Computed values

HgZnTe2 in P3m1, (11-20) surface, 6.7 Å film by RPBE+D3(BJ) (remark: doubtful: it includes the strain energy of another functional's geometry) → surface energy 0.49 J/m2
TiMo2RuN2 in No. 44 by r2SCAN+rVV10 → density of states within about 0.2 eV of the Fermi level 0.489 states/eV per atom
NiCu5(010) slab in No. 12, 3.6-Å-thick slab by DFT-PBE → mean distance to the nearest neighbour 2.457 Å, distance between the film's outermost nuclei 1.787 Å, shortest distance between two atoms 2.448 Å
hexagonal LiZnSb(10-10) slab, 15.5-Å-thick slab by SCAN (remark: doubtful: it includes the strain energy of another functional's geometry) → surface energy 0.86 J/m2
InAl2P3(11-20) slab in No. 156, 8.0-Å-thick slab by PBE0@PBE → calculated smallest direct gap 3.010 eV
BiPd(11-20) slab in No. 194, 6.4-Å-thick slab by DFT-PBEsol → work function 4.42 eV
AlBNSb in R3m, (11-20) surface, 6.8 Å film by DFT-PBEsol → calculated band gap 0.32 eV
Ti3CuAl2(001) slab in No. 10, 20.4-Å-thick slab by DFT-PBE → surface energy 1.75 J/m2
AuCuSn2(11-20) slab in No. 187, 8.5-Å-thick slab by DFT-PBEsol (remark: doubtful) → density of states within about 0.2 eV of the Fermi level 0.374 states/eV per atom
GdLuO3 in Pnma by DFT-PBE → volume 14.1 Å³/atom
Ge7C in No. 215 by PET-OMat-S (machine-learned potential) → volume 20.5 Å³/atom
RuFe2Ni(110) slab in No. 123, 4.2-Å-thick slab by DFT-PBE → magnetic moment 1.54 μB/atom